Computed values

ordered Hf<sub>0.25</sub>Ti<sub>0.75</sub>Si<sub>0.75</sub>Ge<sub>0.25</sub> (space group Pm), +2.4% biaxial strain in the (010) plane | rSCAN | near-Fermi-level density of states (DOS, window half-width ≈ 0.2 eV) 0.301 states/eV per atom | elastic strain energy 14.24 meV/atom | ⟨σ<sub>∥</sub>⟩ (tension positive) 6.035 GPa
PdPt<sub>2</sub>NiSi<sub>4</sub> (space group Pm), at 2 GPa | PBEsol+SOC | near-Fermi-level density of states (DOS, window half-width ≈ 0.2 eV) 0.282 states/eV per atom
La2VMoN4 (space group P-6m2) | GGA-PBE | near-Fermi-level density of states (DOS, window half-width ≈ 0.2 eV) 0.408 states/eV per atom
CuScPCl (space group R3m) | LDA (remark: doubtful) | near-Fermi-level density of states (DOS, window half-width ≈ 0.2 eV) 0.922 states/eV per atom
MoTaTe4 (space group P-6m2) | GGA-PBEsol | near-Fermi-level density of states (DOS, window half-width ≈ 0.2 eV) 0.557 states/eV per atom
Ta<sub>3</sub>Se<sub>2</sub>S<sub>4</sub>, ultrathin sheet, on the lattice of Mo3Se2S4 | GGA-PBE | near-Fermi-level density of states (DOS, window half-width ≈ 0.2 eV) 0.764 states/eV per atom
HfTiC2 (space group P4/mmm) | r²SCAN | near-Fermi-level density of states (DOS, window half-width ≈ 0.2 eV) 0.123 states/eV per atom | polycrystalline shear modulus in the Voigt-Reuss-Hill approximation 190.8 GPa | E<sub>VRH</sub> 457.1 GPa | elastic stiffness c11 502.1 GPa | elastic stiffness c12 137.8 GPa | elastic stiffness c13 115.0 GPa
ruthenia (RuO<sub>2</sub>) (space group P4<sub>2</sub>/mnm) | revPBE | near-Fermi-level density of states (DOS, window half-width ≈ 0.2 eV) 0.567 states/eV per atom
ordered Sn<sub>0.25</sub>Si<sub>0.25</sub>Ge<sub>0.5</sub> (space group R3m), -1% biaxial strain in the (10-10) plane | PW91 | near-Fermi-level density of states (DOS, window half-width ≈ 0.2 eV) 0.041 states/eV per atom
Ir2PtNiSi4 (space group Pm), +2.4% biaxial strain in the (100) plane, other dimensions held | PW91 | near-Fermi-level density of states (DOS, window half-width ≈ 0.2 eV) 0.178 states/eV per atom
ReMoS<sub>2</sub>Se<sub>2</sub>, ultrathin sheet | GGA-PBEsol | near-Fermi-level density of states (DOS, window half-width ≈ 0.2 eV) 0.448 states/eV per atom
Ti<sub>2</sub>IrCo<sub>5</sub> (space group Amm2) | GGA-PBE | near-Fermi-level density of states (DOS, window half-width ≈ 0.2 eV) 1.290 states/eV per atom